According to MS-PBEl, AgBSiO4 in I-4 has a CBM effective mass of 0.50 m_e.
At the HSE06 level, BaPbF6 in R-3 ([1-100]–[0001] shear strain: +4.5%) shows a computed E_g of 5.4 eV.
At the PET-OMat-S (machine-learned potential) level, WAs2 in C2/m (+1.2% (010) biaxial strain) (remark: without LO-TO splitting) shows a top zone-centre optical mode of 283 1/cm.
According to PET-OMat-S (machine-learned potential), Ti3Mo2Co in P4/mmm has a lowest Γ-point phonon frequency excluding acoustic modes (imaginary reported as negative) of 77.58 1/cm.
At the GW (G0W0 from r²SCAN) level, Au2ZnSiTe4 in I-4 shows a computed minimum direct band gap of 0.488 eV.
At the PBEsol level, HfZr2Al in P4/mmm shows an electron-phonon resistivity at 300 K of 32 μΩ cm.
According to r²SCAN, V2WMo in Fm-3m has an electronic density of states near the Fermi level (within about 0.2 eV) of 0.782 states/eV per atom and a ⟨v_F⟩ of 5.866 10⁵ m/s.
At the r²SCAN+rVV10 level, SnZnS2 in R3m (-0.75% biaxial strain in the (0001) plane) shows a lattice strain Δd/d_0 of the (0001) planes of 0.403 %.
According to r²SCAN, BaIrNiAu in R3m (in the unit cell of BaIrNiCu) has a mean nearest-neighbor separation of 2.651 Å and an avg. NN distance at the Au site (6 neighbors) of 2.605 Å.
At the SCAN level, CaPtSiGe2 in I4mm (+2.4% (110) biaxial strain) shows an average volume per atom of 19 A^3/atom.
According to r²SCAN, Hf2PbGeO8 in Cmm2 has a volumetric mass density of 8.774 g/cc, a mean nearest-neighbor separation of 1.984 Å, a cell length a of 6.733 Å, a b lattice parameter of 6.744 Å, a c of 6.375 Å and an avg. NN distance at the Pb site (6 neighbors) of 2.165 Å.
At the PBEsol level, Sn5Ge4Si in Imm2 shows a lowest Γ-point phonon frequency excluding acoustic modes (imaginary reported as negative) of 33.96 1/cm.